Simulation summary

The (100) face of Fe₅Sn [C2/m] (film 14.3 angstroms in thickness) was studied in HSE06, where its DOS near EF (about ±0.2 eV) equals 0.300 states/eV per atom, its spin polarization ratio near the Fermi energy equals -33.05 % and its highest spin moment of any atom equals 3.117 μB.
ordered AlP₀.₅As₀.₅ [I-42d] was studied in PBEsol, where its polycrystalline shear wave velocity equals 3.724 km s⁻¹ and its θD from elastic constants equals 442.8 K.
The (100) face of Nb₂Cu [I4/mcm] (film 12.5 angstroms in thickness) was studied in HSE06 (remark: doubtful: it includes the strain energy of another functional's geometry), where its specific surface energy equals 2.2 J/m2.
Within HISS, the (010) face of Pb₅SSe₃Te [Cm] (film 4.3 angstroms in thickness) is found to have a calculated minimum direct energy gap of 2.224 eV.
Within SOGGA, the (111) face of Sc₆Ga₂N [Fm-3m] (film 15.0 angstroms in thickness) is found to have a DOS near EF (about ±0.2 eV) of 1.012 states/eV per atom.
Within HSE06, a Pd_Sb (q = 0) center in Ti₈PdSi₂Sb₄ [C2] (30-atom host supercell) is found to have a DOS near EF (about ±0.4 eV) of 0.657 states/eV per atom.
Pt₅Zn [P4/mmm] was studied in r2SCAN, where its a-axis length equals 2.766 angstrom and its cell parameter along the c axis equals 11.70 angstrom.
The (110) face of D03 Ta₃W (film 6.9 angstroms in thickness) was studied in HSE06 (remark: doubtful: it includes the strain energy of another functional's geometry), where its specific surface energy equals 2.9 J/m2.